Calculated properties

Calculations on the (110) surface of Pb2O(SO4) [C2/m] (ending in Pb over O, from the bulk band edges) with HSE yield an electron affinity χ of 1.81 eV.

With r2SCAN+rVV10, we obtain for a (110) slab of AgMg2AlSe4 [I-42m, no. 121] (Se-terminated, with 2 Mg beneath, from the bulk band edges) an electron affinity χ of 3.76 eV.

Calculations on a (001) slab of Ca2CrNbO6 [P21/c, no. 14] (terminated by 2 O, with CrNb beneath, from the bulk band edges) with r2SCAN+U yield an electron affinity χ of 2.98 eV.

Calculations on a (010) slab of Bi3NbO7 [P-1, no. 2] (Bi-terminated, with Bi and O beneath, from the bulk band edges) with HSE yield an electron affinity χ of 1.16 eV.

With r²SCAN, we obtain for a (11-20) slab of NiSc7Cl12 [R-3, no. 148] (Cl-terminated, with Cl and Cl beneath, from the bulk band edges) an electron affinity χ of 3.59 eV.

Calculations on a (001) slab of C4H14Br4N2Pb [P-1, no. 2] (terminated by 2 H, with 2 H and N beneath, from the bulk band edges) with r2SCAN+rVV10 yield an electron affinity χ of 2.42 eV.

With HSE, we obtain for a (001) slab of CaV2O4 [C2221, no. 20] (CaO-terminated, with O beneath, from the bulk band edges) an electron affinity χ of 0.68 eV.

Calculations on a (01-12) slab of TiBr2 [P-3m1, no. 164] (Br-terminated, with Ti beneath, from the bulk band edges) with r2SCAN+U+rVV10 yield an electron affinity χ of 2.87 eV.

Calculations on a (210) slab of Sr3LaP3 [P213, no. 198] (SrLa-terminated, with P beneath, from the bulk band edges) with r2SCAN+rVV10 yield an electron affinity χ of 1.75 eV.

Calculations on a (010) slab of MnGa2TeO8 [Cmmm, no. 65] (terminated by 2 O, with MnGa2TeO4 beneath, from the bulk band edges) with HSE yield an electron affinity χ of 5.83 eV.

With r2SCAN+rVV10, we obtain for a (20-1) slab of monoclinic SiAs (As-terminated, with 2 As beneath, from the bulk band edges) an electron affinity χ of 3.89 eV.

Calculations on a (100) slab of ScMoF6 [Fm-3m, no. 225] (terminated by half a plane of F, with ScMoF4 and 2 F beneath, from the bulk band edges) with HSE yield an electron affinity χ of 3.86 eV.

With HSE, we obtain for the (101) surface of MgZnSe2 [I-42d] (ending in half a plane of Se over Zn, from the bulk band edges) an electron affinity χ of 4.28 eV.

Calculations on the (121) surface of CuC5N2H5I [P-1] (ending in I over H and 2 H, from the bulk band edges) with r2SCAN+rVV10 yield an electron affinity χ of 4.31 eV.

Calculations on the (10-12) surface of MnSnVF6 [P-31c] (ending in 2 F over 2 F and MnV, from the bulk band edges) with r2SCAN+U yield an electron affinity χ of 2.36 eV.

Calculations on a (110) slab of Sr3CuIrO6 [C2/c, no. 15] (SrO-terminated, with O beneath, from the bulk band edges) with HSE yield an electron affinity χ of 2.58 eV.